First-principles data

AlBiF6 [#148]
functional: DFT-r2SCAN
calculated band gap: 6.10 eV

SnBi2Se2Te2 [R3m], +1.6% biaxial strain in the (0001) plane
functional: r2SCAN+rVV10
calculated band gap: 0.00 eV

Mo2ZnCaO8 [#82]
functional: DD-RSH-CAM
calculated band gap: 5.12 eV

AlMoB MAB phase [#63]
functional: r2SCAN+SOC
calculated band gap: 0.00 eV
measured: band gap 0 eV (metallic, no gap)